Calculated properties

Task: estimate the r2SCAN+rVV10 result for a surface O atom (bonded to 2 Zr, and to Si of the adsorbate; 0.2 Å above the adsorbate-free surface's top heavy atom) beside the adsorbed product of the step SiMe3(NMe2) → SiMe3* + NMe2* on bare monoclinic ZrO2(-111) (coverage 0.75 per nm²) (remark: the product may have lower forms).
Answer: minimum bond distance r<sub>min</sub>(O–Zr) 2.19 Å, d<sub>max</sub>(O–Zr) 2.23 Å and distance from surface O to the bonded Si atom of the adsorbate 1.66 Å